With r2SCAN+rVV10, we obtain for a-Ta₀.₅₆Nb₀.₄₄O₂.₅ (remark: a learned potential made the glass; this method failed its lab check; its conductivities tend to be low) a Allen-Feldman thermal conductivity at 300 K of 0.684 W/(m K) and a thermal diffusivity at 300 K of 0.329 mm²/s.